Calculated properties

CH3CH2OH(ads) → CH2CH2OH(ads) + H(ads) on Ru(0001) at a CH2CHCH2 precoverage of 2.9 nm⁻², 1.02 nm² cell / optB88-vdW//rev-vdW-DF2 (remark: the same calculation in rev-vdW-DF2 missed its lab check on clean surfaces' barriers; it binds differently on the clean surface) / energy of the transition state less that on the clean surface, both relative to the gas 0.44 eV
fcc Rh Σ9 (114)[1-10] symmetrical tilt grain boundary containing Cu, substituting for Rh, 3.26 solute atoms per nm² / PBEsol + Landauer transport (remark: the same calculation in r2SCAN missed its lab check on pure metals' clean boundaries; may not be converged) / specific resistance added to the clean boundary's 0.047 fΩ m² / specific resistance 0.465 fΩ m² / mean electron reflection probability 52.3 % / Landauer conductance per area 1.124 ×10¹⁵ S/m²
interstitial Si near the interface of SiO2 on Si(001) (model 3), 4.2 Å into the amorphous SiO2 from interface 1, bonded to 4 O at charge +2, bonded to 3 O + 1 Si at charge 0, Fermi level at the VBM of Si, against Si / HISS (remark: one site in one model; the defect moves or rebonds away from this site; not checked against measurements) / formation energy (charge +2) 3.66 eV / formation energy (charge +1) 3.06 eV / formation energy (charge 0) 3.36 eV
amorphous GaZnO_x (Ga/Zn = 1/1), Zn atom (bonded to 4 O; to 3 O without the defect; 2.95 Å from the defect) at an O vacancy holding one H (charge +1; as H on metal; the missing O was bonded to 2 Ga and 1 Zn; nearest metals Ga at 1.8 Å, Ga at 2.7 Å, Zn at 3.0 Å, Zn at 3.5 Å and Ga at 3.6 Å) / r²SCAN (remark: such values missed their lab check; a learned potential made the glass) / quadrupole coupling C_Q of ⁶⁷Zn -27.9 MHz / field-gradient asymmetry η 0.16
hydroxylated α-cristobalite SiO2(101) (single silanols, 4.9 OH/nm²), band of the scissor of OH2 bonded to Mg (one mode per cell) at the reacting site before the step Mg-O-H* + Hf(NMe2)4 → Mg-O-Hf(NMe2)3* + HNMe2 (earlier: MgCp2 binds at O-H and loses Cp as CpH, then H2O replaces the grafted group's Cp with OH, releasing CpH), 1.6 nm² cell / GGA-PBEsol (remark: such values missed their lab check in r2SCAN+rVV10; other bonds also changed, which the equation doesn't show) / harmonic wavenumber 1574 cm-1
Si-site Ti substitution at the coincidence interface joining tetragonal MoSi2(110) to Si-terminated 3C-SiC(111), one solute atom per 0.71 nm², matched at 4:9 surface cells, rotated by 0.1°, SiC strained by -2% and -2.3% / RPBE (remark: the same calculation in r2SCAN missed its lab check; an idealized interface, with no sites tried inside the SiC) / Rice-Wang change in the work of separation per solute atom (negative if embrittling) (solute on the MoSi2 fracture surface) 0.54 eV
gas-phase formation of ScH3 and BH2Cl from ScH2Cl and BH3 via ligand exchange / PBE0-D3(BJ)//ωB97X-D3(BJ) (remark: not checked against measurements) / reaction enthalpy at 298 K 130.0 kJ/mol
bare molybdenum (110) substrate, band of the symmetric Mo-B stretch of B bonded to four Mo (one mode per cell) at the reacting site after the step BH3 → BH2* + H*, 1.1 nm² cell / GGA-PBEsol (remark: not checked against measurements; the product may have lower forms) / infrared intensity (per cell, field normal to the surface) 0.6 km/mol
c-ZnS:Al (F-43m) with Al_Zn on 6.25% of Zn sites, 1.6×10²¹ cm⁻³, periodic array of neutral dopants, at the undoped r2SCAN lattice, no spin-orbit coupling / r²SCAN (remark: the same calculation in HSE06 missed its lab check; the sampled k-points may miss some valleys) / optical effective mass of the electrons 0.515 m_e / unscreened plasma energy 2.07 eV
amorphous In-Ga-Zn-O (In:Ga:Zn = 5:1:6), In atom (with a share of the trapped electrons; neighbours O at 2.20, 2.20, 2.21 and 2.60 Å; nearest metal In at 3.06 Å; 1.67 Å from the defect) at an O vacancy (charge 0; the missing O was bonded to 2 In and 2 Zn; nearest metals In at 1.7 Å, Zn at 1.7 Å, In at 2.4 Å, Zn at 2.7 Å and Zn at 3.1 Å) / LAK on r2SCAN geometries (remark: such values missed their lab check, which had only other elements; a learned potential made the glass) / quadrupole coupling C_Q of ¹¹⁵In -272 MHz / field-gradient asymmetry η 0.60
Si2N2O in No. 36, substitutional chromium impurity at the silicon site, charge -2, spin 2, about C1 symmetry, nucleus: Si with 1 O at 1.65 Å and 3 N at 1.65 to 1.76 Å, 3.22 Å from the atom with the most spin / HSE (remark: the isotropic part lacks core polarization) / principal ²⁹Si hyperfine value (smallest in size) -5.55 MHz / principal ²⁹Si hyperfine value (middle in size) -5.79 MHz / principal ²⁹Si hyperfine value (largest in size) -7.28 MHz
hydroxylated (0001) surface of α-Al2O3 at a bridging OH coverage of 15.3 nm⁻², band of the rock of CH3 bonded to Si (the 3rd highest in wavenumber of 3 such; one mode per cell) at the reacting site after the step O-H* + O-SiMe2(NMe2)* → (O)2SiMe2* + HNMe2 (earlier: SiMe2(NMe2)2 binds at O-H and loses NMe2 as HNMe2), 1.4 nm² cell / rev-vdW-DF2 (remark: not checked against measurements; the product may have lower forms) / infrared intensity (per cell, field normal to the surface) 0.3 km/mol
Ge–H bond rupture in aqueous medium with F⁻ as the etching species (SiGe represented by the cluster GeH2(SiH3)–H), 3 further explicit waters, etchant at 1 mol/L, direct path with no adduct / PBE0-D3(BJ)/SMD//B3LYP-D4 (remark: this method missed its lab check; the change with temperature is unreliable; ωB97M-V's barriers for Ge and SiGe are far above those from measured etch rates) / log10 of the Eyring rate per bond in s⁻¹ (80 °C, 1 mol/L of etchant) -12.4
O_S near the a-HfO2/monolayer MoS2 interface, 2.1 Å into the monolayer MoS2 from interface 1, at a site bonded to 3 Mo / r2SCAN+rVV10 (remark: one site in one model; shallow levels aren't counted) / stable charge across the gap of monolayer MoS2 0.00 e
wurtzite GaN, substitutional boron impurity at the gallium site next to a nitrogen self-interstitial, charge -1, Cs symmetry, local vibrational mode: the 3rd highest of 10, shared by the defect's N and B / PBEsol at r2SCAN's lattice / harmonic wavenumber 811 cm-1
thermal ALD of RuAl on Al/Ru-terminated RuAl(110) from RuH2(PF3)4, then Al(C2H5)3, doses: 10 Pa for 2 s then 100 Pa for 10 s, with 5 s purges / a mean-field microkinetic model on rev-vdW-DF2 (worse than guessing on published processes) (remark: this model missed its lab check; growth from the precursor alone may be false; the cycles deposit an excess of the co-reactant's metal, with solid C favoured; the co-reactant alone keeps depositing its own metal; the precursor alone deposits more if its residues can form a compound) / net Al growth per cycle (400 °C) 51 atoms/nm² / net Ru growth per cycle (400 °C) 0.00 atoms/nm²
zircon-type HfSiO4, silicon-on-hafnium antisite next to a silicon-on-hafnium antisite, charge +3, spin 3/2, about C1 symmetry, nucleus: Hf with 8 O at 2.04 to 2.33 Å, 4.05 Å from the atom with the most spin / r2SCAN on HSE06 geometries (remark: the isotropic part lacks core polarization) / isotropic ¹⁷⁷Hf hyperfine coupling a -9.38 MHz / axial ¹⁷⁷Hf hyperfine coupling b (A∥ = a + 2b) -0.21 MHz
B-Nb2O5 in C2/c, interstitial F / r²SCAN / Bader charge of the F atom (defect charge -1) -0.74 e
cubic Y2O3 in Ia-3, Al on Y's site next to Al on Y's site, charge -1, spin 1/2, on the Y site with 6 O at a mean 2.28 Å and the Y site with 6 O at a mean 2.28 Å, about C1 symmetry / r2SCAN on HSE06 geometries / net spin on all the Al atoms 0.01 electrons / net spin on all the O atoms 0.38 electrons / net spin on all the Y atoms 0.61 electrons
clean monoclinic HfO2(-111) surface, Zr atom (bonded to 3 N and 5 C, and to 2 O of the surface) of intact adsorbed ZrCp(NMe2)3, coverage 0.76 per nm² / PBEsol ΔSCF on r2SCAN+rVV10 geometries (remark: not checked against measurements; less sure for a transition metal in a compound) / core-level Zr 3d5/2 binding-energy shift (relative to Zr bonded to 3 N and 5 C in gaseous ZrCp(NMe2)3) 0.73 eV
hexagonal La2O3 in No. 164, substitutional copper impurity at the lanthanum site, charge -1, spin 1/2, about Cs symmetry, nucleus: O with 1 Cu at 2.05 Å and 3 La at 2.35 to 2.38 Å, 2.05 Å from the atom with the most spin / HSE / principal ¹⁷O hyperfine value (smallest in size) -28.0 MHz / principal ¹⁷O hyperfine value (middle in size) -28.1 MHz / principal ¹⁷O hyperfine value (largest in size) -72.2 MHz / core-polarization part of the isotropic ¹⁷O hyperfine coupling 11.9 MHz
amorphous In-Zn oxide (In:Zn = 5:1), In atom (bonded to 6 O; 3.71 Å from the defect) at an O vacancy (charge +2; the missing O was bonded to 3 In; nearest metals In at 1.9 Å, In at 2.1 Å, In at 3.0 Å, In at 3.6 Å and In at 3.7 Å) / r²SCAN (remark: not checked against measurements; a learned potential made the glass; includes a lasting rearrangement of the glass; without the cell's charged background, about 0.2 eV higher per unit of positive charge; with the core hole its sign may differ) / initial-state In 1s binding-energy shift (relative to its element's mean in the defect-free film) 0.01 eV / initial-state In 1s binding-energy shift (relative to the same atom without the defect) 0.17 eV
ZB GaAs, tungsten in an interstitial position, charge +3, spin 3/2, about Td symmetry, nucleus: As with 4 Ga at 2.37 to 2.47 Å, 5.06 Å from the atom with the most spin, mean of 4 alike / PBEsol on HSE06 geometries (remark: the isotropic part lacks core polarization; in a test radical the isotropic part was over 25% off the all-electron value) / isotropic ⁷⁵As hyperfine coupling a 8.12 MHz / axial ⁷⁵As hyperfine coupling b (A∥ = a + 2b) 2.86 MHz
gaseous CH3CHFCH3, name: 2-fluoropropane / G0W0@ωB97X-D3(BJ)//ωB97X-D3(BJ) / binding energy of occupied level 7 (counted from the highest, with levels of like energy grouped) 16.2 eV / binding energy of occupied level 8 (counted from the highest, with levels of like energy grouped) 16.4 eV / binding energy of occupied level 9 (counted from the highest, with levels of like energy grouped) 17.5 eV